First-principles data

1. C at the Σ3 (111) symmetric tilt boundary about [1$\bar{1}$0] in bcc W, interstitial solute, N/A = 1.44 nm⁻²: PBEsol + Landauer transport (remark: the same calculation in r2SCAN missed its lab check on pure metals' clean boundaries; may not be converged) solute contribution to the specific grain boundary resistance -0.11 fΩ m², area-specific resistance 1.30 fΩ m², average reflection probability R 54.7 %, areal Landauer conductance 0.4201 ×10¹⁵ S/m²
2. Mg at the Σ9 (221)[1-10] symmetric tilt grain boundary in fcc Cu, substituting for Cu, 2.61 solute atoms per nm²: r²SCAN + Landauer transport (remark: this method missed its lab check on pure metals' clean boundaries; may not be converged) solute contribution to the specific grain boundary resistance -0.016 fΩ m², area-specific resistance 0.234 fΩ m², average reflection probability R 21.0 %, areal Landauer conductance 0.9002 ×10¹⁵ S/m²
3. Mo at the (10-12)[1-210] symmetric tilt grain boundary in hcp Ru, substituting for Ru, 1.46 solute atoms per nm²: r²SCAN + Landauer transport (remark: this method missed its lab check on pure metals' clean boundaries; may not be converged) solute contribution to the specific grain boundary resistance 0.002 fΩ m², area-specific resistance 0.546 fΩ m², average reflection probability R 48.8 %, areal Landauer conductance 0.8932 ×10¹⁵ S/m²
4. titanium at a Σ5 (001) twist boundary in body-centered cubic molybdenum, on Mo sites, solute coverage 1.01 atoms/nm²: r²SCAN + Landauer transport (remark: this method missed its lab check on pure metals' clean boundaries; the solute hardly binds there; the solute's site lies off the boundary plane; may not be converged) solute contribution to the specific grain boundary resistance 0.010 fΩ m², area-specific resistance 1.13 fΩ m², average reflection probability R 58.2 %, areal Landauer conductance 0.5168 ×10¹⁵ S/m²